Calculated properties

Q: What does DFT-r2SCAN give for the (11-20) surface of Mo2N (R-3m) (4.4 Å film)?
A: The electronic DOS in a window of about ±0.2 eV centered on the Fermi energy is 0.706 states/eV per atom.

Q: What does r2SCAN+D3(BJ) give for an ultrathin sheet of Se3 Zr1 (P21/m) (1-layer-thick film)?
A: The average nearest-neighbor distance is 2.539 Å, the thickness t measured between outermost atomic centres is 6.211 Å, the unit cell dimension a is 3.760 Å and the unit-cell edge length b is 5.443 Å.

Task: estimate the DFT-PBE result for an ultrathin sheet of Cr1 Mn2 O6.
Answer: conduction band minimum below the vacuum level 7.19 eV

Task: estimate the DFT-PBE result for Ge1 Si1 Ti1(0 0 1) (C2/c) (slab thickness = 8.7 Å).
Answer: surface energy per unit area 1.67 J/m^2

Q: What does DFT-PBEsol give for zinc incorporated on the aluminum sublattice (Zn_Al) in CuAu-ordered Al0.5Ga0.5N (P-4m2) (substituted fraction x = 1/8)?
A: The unit cell dimension a is 3.153 Å, the lattice parameter c is 4.428 Å, the ⟨d_NN⟩ (dopant site, 4-fold coordination) is 2.000 Å and the change in cell volume per atom is 0.784 %.

Task: estimate the r2SCAN+rVV10 result for iodine incorporated on the sulfur sublattice (I_S) (site 3 of 4) in ordered Zr0.5Ti0.5SeS (P3m1) (substituted fraction x = 1/12) (remark: doubtful: it includes the strain energy of another functional's geometry).
Answer: ΔE_sub 0.69 eV

Task: estimate the DFT-HSE06 result for the (11-20) surface of InGaPAs (R3m) (4.0 Å film).
Answer: calculated smallest valence-to-conduction band gap at the same k-point 2.643 eV

Task: estimate the DFT-PBE result for scheelite LaNbO4(0 0 1) (slab thickness = 5.9 Å).
Answer: conduction band minimum below the vacuum level 2.62 eV

Q: What does DFT-PBEsol give for a (001)-oriented slab of Ni1 Si1 (about 11 Å thick, with palladium in place of the outermost nickel)?
A: The electronic DOS in a window of about ±0.2 eV centered on the Fermi energy is 0.321 states/eV per atom.

Task: estimate the PBE+D3(BJ)+U result for O1 Zn1(1 1 0) (F-43m) (slab thickness = 8.2 Å).
Answer: valence band maximum below the vacuum level 6.27 eV
In experiments on O1 Zn1 (P63mc), the ionisation energy is 7.82 eV (photoemission threshold).

Task: estimate the DFT-PBE result for Hf2 N6 W3 Zr1 (P3).
Answer: ΔH_f -1.01 eV per atom

Q: What does optB88-vdW give for diamond cubic Si(1 1 0) (H-passivated thin film, t = 3.8 Å)?
A: The conduction band minimum below the vacuum level is 3.10 eV.